Compound & Method & Remark & Thermochemical threshold energy at 0 K [eV] \\
\hline
the gas-phase dissociative electron attachment e⁻ + AlF2I → AlF2⁻ + I & ωB97M-V//ωB97X-D3(BJ) & not checked against measurements & 1.38 \\
gas-phase ion-pair formation e⁻ + AlH(SiMe3) → Al(SiMe3)⁺ + H⁻ + e⁻ & B2GP-PLYP-D3(BJ)//ωB97X-D3(BJ) & not checked against measurements & 8.21 \\